atomic S on the Al/Rh-terminated RhAl(110) surface, 1.3 S atoms/nm², most stable site
functional: rev-vdW-DF2
Δz of S from the topmost clean-surface atoms (positive outward): 1.65 Å
r(S–nearest Al): 2.25 Å
r(S–nearest Rh): 2.42 Å
S Bader charge: -0.83 e